DFT results

| formula | space group | functional | result |
|---|---|---|---|
| C6 Mo1 Ti3 Zr2 | P4/mmm | DFT-r2SCAN | V/N 11.2 Å³/atom |
| Se1 Si1 Th1 | I4/mmm | DFT-HSE06 | computed band-gap energy 0.00 eV |